Computed values

r²SCAN predicts that the hafnium tin antimonide Hf6SnSb (Pm-3) has a volume of 21.5 Å³/atom.
r2SCAN+U shifted to the HSE06 gap gives the mercury iron neptunium oxide HgFeNpO6 (P4_2nm) a calculated onset above band gap of 0.03 eV, an onset of direct absorption at 10 per μm of 2.80 eV, a direct absorption at 589 nm of 1.5 per μm and an efficiency of an ideal solar cell 0.5 μm thick by direct absorption of 20.0 %.